DFT results

With harmonic transition-state theory on RPBE//rev-vdW-DF2, we obtain for W(CH₃)* dissociation to W* + CH₃* over the Si-terminated tetragonal WSi₂(112) slab (remark: the saddle has no imaginary mode on a rigid slab; an earlier saddle may be higher) a 200 °C forward rate constant, log10(k/s⁻¹) of 6.5, a 300 °C forward rate constant, log10(k/s⁻¹) of 7.4, a 400 °C forward rate constant, log10(k/s⁻¹) of 8.0 and a log10 of the reverse rate coefficient in s⁻¹ per surface site at 300 °C, for unit coverages of the reacting species of 9.2.